DD-PBE0 on HSE06 geometries predicts that a nitrogen–hydrogen defect pair (N_O–H_i) in monoclinic hafnium dioxide (P21/c) (charge +1, spin 1/2, on the O site with 3 Hf at a mean 2.08 Å, about C1 symmetry, nucleus: O with 4 Hf at 2.16 to 2.30 Å and 1 H at 2.38 Å, 2.87 Å from the atom with the most spin) (remark: this charge is never the stable one) has an isotropic ¹⁷O hyperfine coupling a of -4.04 MHz, an axial ¹⁷O hyperfine coupling b (A∥ = a + 2b) of -3.69 MHz, a quadrupole coupling eQVzz/h of ¹⁷O of -0.70 MHz and a net spin on the atom (in its Voronoi cell) of 0.020 electrons.

B2GP-PLYP-D3(BJ)//ωB97X-D3(BJ) predicts that the gas-phase electron-impact dissociative ionization e + GeH2(NH2)2 → GeH(NH2)2⁺ + H + 2e (remark: not checked against measurements) has a thermochemical threshold energy at 0 K of 9.60 eV.

r2SCAN+rVV10 predicts that Pca21-phase ZrO2 with Ta on 12.5% and vacancies on 3.12% of the cation sites, the vacancies compensating the dopant charge (zero stress, single Zr27Ta4O64 SQS, homogeneous polarization switching via the tetragonal phase) has a volume per cation site (at the transition state) of 33.79 Å³ and a theoretical band gap (at the transition state) of 4.04 eV.

HSE06 predicts that Zn-for-Ga substitution in a freestanding monolayer of GaS (remark: a lower bound, as the guest's own compounds aren't counted; not checked against measurements) has a formation energy when neutral (Ga-rich, with Zn from hcp Zn) of 1.03 eV and a formation energy when neutral (S-rich, with Zn from hcp Zn) of -0.52 eV.

r2SCAN+rVV10 gives the reaction Mo(C6H6)2 → C12H11Mo* + H* (by C-H scission) at a full inhibitor layer of acetic acid (bound by AcOH → C2H3O* + O* + ½ H2; 3.9 per nm²) on clean (110) facet of Mo (A = 1.54 nm² per cell) (remark: not checked against measurements; a structure isn't fully relaxed) a reaction energy (from the separated reactants to the adsorbed products) of 0.63 eV.

r2SCAN+rVV10 predicts that Ru adatom on a free-standing h-BN monolayer with a 21.8° 5-7 grain boundary with B-B bonds (adsorbed from below) (remark: this method missed its lab check) has a height above the sheet's mid-plane of -1.57 Å.

HSE06-D3//r2SCAN+rVV10 predicts that hexafluoroacetylacetone (enol) adsorbed on a free monolayer of MoS2, with one top S in 16 missing (molecular adsorption, coverage 0.72 nm⁻²) (remark: not checked against measurements) has an adsorption energy (negative if bound) of -0.66 eV.

rev-vdW-DF2//r2SCAN+rVV10 gives the reaction O-H* + MoCl5 → O-MoCl4* + HCl at a full inhibitor layer of bis(dimethylamino)dimethylsilane (bound by SiMe2(NMe2)2 + H* → SiC4H12N* + C2H7N; 1.8 per nm²) on amorphous Al2O3 with 7.2 OH/nm² (A = 1.11 nm² per cell) (remark: not checked against measurements; one patch of a glass that a learned potential made; the slab has a lower form; the top may be a constrained point on the way into the layer) a transition-state energy (relative to the separated reactants) of -0.27 eV and a shift of the transition-state energy by the inhibitor (inhibited less uninhibited surface, each at its best site) of 0.74 eV.

PBE0-D3(BJ)//ωB97X-D3(BJ) predicts that gaseous Si(iPr)F2 (name: difluoro(isopropyl)silicon) (remark: this method's mean absolute error is over its lab check's limit) has an adiabatic electron affinity of 1.54 eV.

PBEsol on rescaled r2SCAN geometries (VASP) gives Bi on As's site at the extrinsic stacking fault on (111) in GaAs (F-43m) (charge 0) (remark: not checked against measurements) a segregation energy (on the site nearest the fault plane, negative if bound) of -0.005 eV and a segregation energy (on the lowest site near the fault, negative if bound) of -0.025 eV.

PBEsol predicts that zinc blende AlN doped with 8.33% Er on the cation sites (σ = 0, single SQS configuration, Al44Er4N48) (remark: the same calculation in HSE06 missed its lab check; 4f levels left out) has a theoretical band gap (counting any defect levels) of 2.95 eV.

r2SCAN-D4//PBE0-D3(BJ) predicts that the gas-phase reaction AlMe3(CO) → AlMe3 + CO (remark: this method missed its lab check) has a bond dissociation enthalpy at 298 K of 39.7 kJ/mol.

rev-vdW-DF2 on r2SCAN+rVV10 geometries predicts that one Pd atom on free-standing monolayer 1T-SnS2 with one S vacancy in the upper face (remark: not checked against measurements) has a barrier to pass through the sheet from its deepest site of 1.56 eV.

r2SCAN+rVV10//rev-vdW-DF2 predicts that the reaction Ni(acac)2* + H* → Ni(acac)* + Hacac* on Si-terminated NiSi2(111) (Hacac: acetylacetone (enol), acac: acetylacetonate) (remark: this method puts whole depositions too far uphill) has a reaction energy (each species adsorbed separately) of -0.99 eV.

PBEsol on r2SCAN geometries gives substitutional Sn on the N site at the (111) intrinsic stacking fault in gallium(III) nitride (F-43m) (charge state -1) (remark: not checked against measurements) a segregation energy (on the site nearest the fault plane, negative if bound, from the side of the polar fault on which the guest's energy is lower) of 0.197 eV and a segregation energy (on the lowest site near the fault, negative if bound, from the side of the polar fault on which the guest's energy is lower) of 0.088 eV.

r2SCAN gives an iron–hydrogen defect pair (Fe_i–H_i) in diamond cubic elemental silicon (Fd-3m) (total magnetization (μB): 3 for q = +2, 2 for q = +1, metastable minimum for q = +2) (remark: one charge would lose its carrier to a band; from an extrapolated curve; such barriers missed their lab check, and real ones can be far lower) a Marcus capture barrier (hole capture at charge +1) of 0.56 eV.

CCSD(T)//PBE0-D3(BJ) gives the gas-phase reaction ZnH(SiMe3) → ZnH + SiMe3 a bond dissociation enthalpy at 298 K of 293.0 kJ/mol.

RPBE//rev-vdW-DF2 gives the reaction CH2CH(C)O* → CHCH(C)O* + H* on Rh(211) (remark: not checked against measurements) a reaction energy (each species adsorbed separately) of 0.36 eV.

PBEsol ΔSCF on r2SCAN+rVV10 geometries gives an O atom (bonded to S, and to 2 Cu of the surface) of intact adsorbed SO2 on bare Cu(111) (coverage 1.14 per nm²) (remark: not checked against measurements) a core-level O 1s binding-energy shift (relative to O bonded to S in gaseous SO2, after adding the adsorbate-free surface's work function) of -4.51 eV.

HSE06 on r2SCAN geometries predicts that an In atom (bonded to 5 O; 3.74 Å from the defect) at interstitial H (charge -1; as H on metal; nearest metals In at 1.7 Å, Zn at 2.5 Å, Ga at 2.7 Å, Ga at 2.7 Å and Ga at 3.6 Å) in amorphous InGaZnO4 (cooled at 3 K/ps) (remark: such values missed their lab check, which had only other elements; a learned potential made the glass; usually not the lowest form at this charge; includes a lasting rearrangement of the glass) has a quadrupole coupling C_Q of ¹¹⁵In of 315 MHz.

ωB97M-V//ωB97X-D3(BJ) predicts that the gas-phase dissociative electron attachment e⁻ + Hacac → CH3C(O)CHC(CH2)OH⁻ + H (parent molecule: acetylacetone (enol)) (remark: not checked against measurements) has a thermochemical threshold energy at 0 K of 1.83 eV.

LDA predicts that wurtzite ZnO with Mg on 16.7% of the cation sites ((0001) film at +2% biaxial strain, one quasi-random Zn40Mg8O48 cell) (remark: the same calculation in r2SCAN+rVV10 missed its lab check) has an optical permittivity perpendicular to c of 4.46 and an optical permittivity along c of 4.50.

RPBE//rev-vdW-DF2 gives the reaction Ru(CH3C(CH2)C(CH2)CH2)* → Ru* + CH3C(CH2)C(CH2)CH2* on Ru(10-15) (remark: this method puts whole depositions too far uphill) a reaction energy (each species adsorbed separately) of 0.23 eV.

r2SCAN+rVV10 predicts that AlMe3 adsorbed on fluorinated wurtzite ZnO(0001), with 5.6 bridging F per nm² (molecular adsorption, coverage 0.92 nm⁻²) (remark: the slab has an unscreened polarization field; at best metastable, as a reacted form is lower in r2SCAN+rVV10; a bond of the surface opens) has a shortest bond from adsorbate C to surface Zn of 2.27 Å, a shortest bond from adsorbate Al to surface F of 1.76 Å and a largest change in Al-C bond length on adsorption of 0.106 Å.

r2SCAN+rVV10 predicts that polar orthorhombic (Pca21) Hf0.5Zr0.5O2 with Y on 6.25% of the cation sites and compensating vacancies on 1.56% of the O sites ((111) layer strained biaxially by -1%, random alloy modelled by a single Hf15Zr15Y2O63 SQS, no domain walls, long axis as 1 and polarization direction as 3, fluorite taken as the nonpolar reference) has a clamped-ion piezoelectric constant e33 of 0.60 C/m², an internal-strain part of the piezoelectric constant e33 of -2.13 C/m² and a clamped-ion elastic constant C33 of 440 GPa.

PBEsol predicts that the Σ5 (001) twist grain boundary in CsCl-type IrAl (remark: not checked against measurements; a lower structure may exist) has a grain boundary energy of 1.554 J/m².

transition-state theory on rev-vdW-DF2//r2SCAN+rVV10 gives the reaction SiH4(g) → SiH3* + H* (dissociative adsorption) at two neighbouring rebonded atoms at a step's foot (bare Ge and bare Ge) on otherwise H-passivated Si(001)-2×1 surface with rebonded SB steps (A = 4.73 nm² per surface cell) (remark: r2SCAN+rVV10 missed its lab check on barriers) a log10 of the rate constant of crossing the barrier in s⁻¹ (from the adsorbed state, 1000 °C) of 11.4.

B3LYP-D4/C-PCM with no outer waters predicts that aqueous [CoCl(H2O)5]²⁺ (octahedral, singlet) has a O-H bond length of the most positive H of 0.976 Å, a zero-point energy of 345.0 kJ/mol and a coordination number of Co of 6.

r2SCAN+rVV10 gives Zr(NMe2)4 adsorbed on bare NiSi(010), in the setting Pnma, whose b is the shortest axis (molecular adsorption, coverage 0.44 nm⁻²) (remark: not checked against measurements; partly dissociated, with a bond stretched by over 18%; the thin slab distorts; the surface is metastable, as it has a lower form) an adsorption energy (negative if bound) of -3.88 eV.

r2SCAN with spin–orbit coupling predicts that TaCoSi (Pnma) (relaxed using the r2SCAN functional, b the shortest axis and c the longest) has a ballistic conductance per area (across the (111) plane) of 0.144 ×10¹⁵ S/m².

PBEsol (partly with r2SCAN force constants) + T-matrix and Boltzmann transport gives a hydrogen interstitial defect (H_i) in cubic boron monoarsenide (F-43m) (neutral charge state, 1 unpaired electron, defect concentration 1 × 10²⁰ cm⁻³) (remark: the same calculation in r2SCAN missed its lab check; leaves out scattering by the defect's spin or reorientation; from a small supercell, whose images affect the defect strongly; rough, as an atom is too loosely held to be harmonic) a mean phonon-defect scattering rate (1.5 THz) of 0.28 ns⁻¹, a mean phonon-defect scattering rate (2 THz) of 1.1 ns⁻¹, a mean phonon-defect scattering rate (3 THz) of 14 ns⁻¹, a mean phonon-defect scattering rate (4 THz) of 90 ns⁻¹, a mean phonon-defect scattering rate (6 THz) of 33 ns⁻¹ and a mean phonon-defect scattering rate (8 THz) of 25 ns⁻¹.

TASK predicts that V_O defect in the interface region of a-SiO2 on a-InGaZnO4, interface model 2 (site in the amorphous InGaZnO4 film, 1.2 Å off interface 1, bonds to 1 indium and 2 zinc) (remark: one site in one model; a metastable level in HSE06; the same calculation in HSE06 missed its lab check) has a transition level above valence band of amorphous InGaZnO4 (+1/0) of 1.24 eV.